LDA predicts that CsNaLiF3 (I4mm) (remark: doubtful: it includes the strain energy of another functional's geometry) has a ΔH_mix relative to CsNa2F3 (Immm) and CsLi2F3 (Immm) of 12.39 meV per atom.